Computed values

A C atom (in C9H17HfN2; bonded to 3 H and N; 2.5 Å above the adsorbate-free surface's top heavy atom; one of 2 alike) of reacted HfCp(NMe2)3 (split into C9H17HfN2 (on Al and N) and C2H6N (on Al)) on bare AlN(10-10) (coverage 0.59 per nm²) was studied in HSE06 ΔSCF on r2SCAN+rVV10 geometries (remark: not checked against measurements; other products may be lower), where its core-level C 1s binding-energy shift (relative to C bonded to 3 H and N in gaseous HfCp(NMe2)3) equals -0.08 eV.
anatase-type TiO2 with Ti-site co-doping by 1 Bi and 1 Ta per 16 formula units (stress-free P1 cell, most stable atomic arrangement found, axes from the ideal anatase lattice (a ≤ b), evaluated for a single domain at 0 K with strain clamped) was studied in DFT-LDA (remark: the same calculation in r2SCAN+rVV10 missed its lab check; the cell is polar, so this may be a frozen ferroelectric's response), where its permittivity between fields of ±1 MV/cm (along b) equals 70.5, its polarization induced by 1 MV/cm (along b, in the stiffer sense) equals 5.04 μC/cm², its energy density stored at 1 MV/cm (along b, in the stiffer sense) equals 2.36 J/cm³, its polarization induced by 1 MV/cm (along b, in the softer sense) equals 7.27 μC/cm² and its energy density stored at 1 MV/cm (along b, in the softer sense) equals 2.53 J/cm³.
Within r2SCAN+rVV10//rev-vdW-DF2, cyclo[CH2CH2CH2CH2CH2] adsorbed on Sc/Si-terminated ScSi(010) (axes c < a < b) (remark: the same calculation in rev-vdW-DF2 missed its lab check on binding energies) is found to have a harmonic free energy of adsorption at 10 Pa (200 °C) of 0.65 eV, a harmonic free energy of adsorption at 10 Pa (300 °C) of 0.90 eV and a harmonic free energy of adsorption at 10 Pa (400 °C) of 1.15 eV.
Within r²SCAN, an H atom (neighbours Ga at 1.71 Å (which has 4 O), In at 1.80 Å (4 O); nearest O at 2.25 and 2.37 Å) at interstitial H (charge -1; as H on metal; nearest metals Ga at 1.7 Å, In at 1.8 Å, Ga at 2.3 Å, In at 2.8 Å and Ga at 3.6 Å) in amorphous ternary oxide containing indium and gallium in a mole ratio of 1 to 5 (remark: such values missed their lab check, which had only other elements; a learned potential made the glass; usually not the lowest form at this charge) is found to have a quadrupole coupling C_Q of ²H of 0.073 MHz and a field-gradient asymmetry η of 0.27.
Within DD-PBE0, interstitial O2 in amorphous In-Ga-O (In:Ga = 3:1) (mean of void-adjacent sites) (remark: a learned potential made the glass; not checked against measurements, and a related check on crystals missed) is found to have a transition level below conduction band (0/-2) of 0.72 eV, a transition level below conduction band (0/-1) of 0.91 eV and a transition level below conduction band (-1/-2) of 0.55 eV.
Within HSE06-D3(BJ) on r2SCAN+rVV10 geometries, one Br atom on free-standing monolayer h-BN with a vacancy cluster of one N and its three nearest neighbours (remark: barely checked against measurements; bonds of the sheet break open) is found to have an energy relative to ½ Br2 (at its deepest site) of -2.11 eV and an energy relative to an adatom on the pristine sheet (at its deepest site) of -2.84 eV.
An O atom (bonded to 2 In and 2 Zn; 3.58 Å from the defect) at interstitial H (charge +1; as a hydroxyl; nearest metals In at 2.6 Å, In at 2.6 Å, In at 2.8 Å, Zn at 2.9 Å and Zn at 3.1 Å) in amorphous ternary oxide containing indium and zinc in a mole ratio of 1 to 1 was studied in HSE06 on r2SCAN geometries (remark: such values missed their lab check; a learned potential made the glass), where its quadrupole coupling C_Q of ¹⁷O equals -3.12 MHz.
Within r2SCAN ΔSCF, the complex formed by Ca on the Hf site and Al on the Hf site in monoclinic HfO2 (charge -3, atom: Al with 6 O at 1.82 to 2.17 Å, part of the defect) (remark: such values missed their lab check, which had only other elements) is found to have a core-level Al 2p binding-energy shift (relative to Al on Hf's site at charge -1) of -0.68 eV, an initial-state part of the Al 2p shift (relative to Al on Hf's site at charge -1) of -0.70 eV and a final-state (screening) part of the Al 2p shift (relative to Al on Hf's site at charge -1) of 0.02 eV.